DFT results

[TM] Pd5Si (Cmcm): electronic density of states near the Fermi level (within about 0.4 eV) = 0.702 states/eV per atom
[PBEsol] Ba2Pd4SbBi3 (C222), germanium replacing bismuth (GeBi) (4-fold site), 1 out of 9: electronic density of states near the Fermi level (within about 0.4 eV) = 0.516 states/eV per atom
[LDA] TiPt4Pd3Si8 (Pm), neutral silicon vacancy (VSi) (site 7 of 8), 32 atoms per supercell: electronic density of states near the Fermi level (within about 0.4 eV) = 0.412 states/eV per atom
[OFR2] MgV2O4 (I41/amd), Au substituting for Mg, 1 in 4 (remark: not the ground state): electronic density of states near the Fermi level (within about 0.4 eV) = 0.511 states/eV per atom, spin polarization near the Fermi level = 96.44 %, net spin magnetization integrated over the cell = 15 μ_B, largest on-site spin moment = 1.764 μ_B
[SOGGA11] Ta3VCo2 (Fmm2): electronic density of states near the Fermi level (within about 0.4 eV) = 1.119 states/eV per atom, energy relative to the composition-weighted average of Ta2Co and V2Co in their I4/mcm forms = 19.84 meV atom⁻¹
[r2SCAN] NbMoCo6 (Pmm2): electronic density of states near the Fermi level (within about 0.4 eV) = 0.855 states/eV per atom, spin polarization near the Fermi level = -40.97 %, largest on-site spin moment = 1.392 μ_B
[r2SCAN+rVV10] RhCoAl2 (Fm-3m): electronic density of states near the Fermi level (within about 0.4 eV) = 0.360 states/eV per atom
[AM05] A15 Mo3Sn (Pm-3n): electronic density of states near the Fermi level (within about 0.4 eV) = 0.586 states/eV per atom